DFT results

formula	space group	case	method	remark	result
Ba₂WO₅	Pnma	under +0.75% shear between [001] and [100]	DFT-PBEsol	doubtful	mean electron mass 1.17 electron masses
ordered ScAs₀.₅Sb₀.₅	R3̄m	-	LDA (VWN)	-	density of states within about 0.2 eV of the Fermi level 0.196 states/eV per atom; mean Fermi velocity 6.371 10⁵ m/s